First-principles data

- Cd2HgS3 [P3m1], +1% biaxial strain in the (0001) plane: DFT (PBE) unit cell dimension a 4.255 Å, length of lattice vector c 10.22 Å, volumetric mass density 5.407 g/cc, mean nearest-neighbour distance 2.582 Å, minimum first-shell coordination distance d_min of Cd 2.575 Å, longest Cd bond length in the first coordination shell 2.586 Å
- Au3In3Sb2 [Pmm2]: MACE-MPA-0 (machine-learned potential) lowest optical phonon frequency at Γ (imaginary shown as negative) 10.38 cm⁻¹
- InGaTe3 [C2/m]: r2SCAN meta-GGA volumetric mass density 5.901 g/cc, mean nearest-neighbour distance 2.781 Å, unit cell dimension a 18.35 Å, b-axis length 4.302 Å, length of lattice vector c 8.318 Å, cell angle beta (conventional cell) 103.5 deg
- Mn3Ga2Al10 [Cm]: DFT (PBE) unit cell dimension a 5.109 Å, b-axis length 17.24 Å, length of lattice vector c 5.068 Å, cell angle beta (conventional cell) 101.6 deg